Computed values

OH-terminated α-cristobalite SiO2(101) with 4.9 single Si-OH groups per nm², band of the O-H stretch of OH bonded to Hf (the highest in wavenumber of 3 such; one mode per cell) at the reacting site before the step Hf-O-H* + SiH(NMe2)3 → Hf-O-SiH(NMe2)2* + HNMe2 (earlier: HfCl4 binds at O-H and loses Cl as HCl, then H2O replaces the grafted group's Cl with OH, releasing HCl (three times)), simulation cell of 1.6 nm²; r2SCAN+rVV10 (remark: such values missed their lab check in r2SCAN+rVV10); harmonic frequency: 3928 cm-1; anharmonic wavenumber estimated from a Morse potential: 3743 cm-1; harmonic band position after H → D exchange: 2864 cm-1